Computed values

r²SCAN predicts that KLa2Ga3GeAs4O2 in No. 11 (temperature: 300) has a highest principal lattice thermal conductivity (LTC) at 300 K from an r2SCAN phonon BTE calculation of 7.20 W m-1 K-1, a Tr(κ_L)/3 of the isotopically pure material at 300 K (BTE, r2SCAN functional) of 5.38 W m-1 K-1, a four-phonon scattering rate of heat-carrying phonons normalized to their total rate at 300 K (Boltzmann equation, r2SCAN functional) of 7.0 %, a phonon mean free path at 50% cumulative lattice thermal conductivity at 300 K (BTE, r2SCAN) of 31.4 nm, a κ_lat along the a axis at 300 K from the phonon Boltzmann equation in r2SCAN of 6.35 W m-1 K-1 and a lattice contribution to the thermal conductivity along b at 300 K (Boltzmann transport, r2SCAN meta-GGA) of 7.20 W m-1 K-1.